{"formula": "H loss from cyclic CH2CH2CH2CH2CH* to cyclic CH2CH2CH2CHCH* and adsorbed H on Al-terminated RuAl(100)", "xc": "harmonic transition-state theory on optB88-vdW//rev-vdW-DF2", "remark": "the same calculation in rev-vdW-DF2 missed its lab check on barriers", "log10 of the forward rate constant in s⁻¹ (200 °C)": 3.0, "log10 of the forward rate constant in s⁻¹ (300 °C)": 4.8, "log10 of the forward rate constant in s⁻¹ (400 °C)": 6.1, "log10 of the backward rate constant in s⁻¹ (300 °C, per site at unit coverages)": 6.2}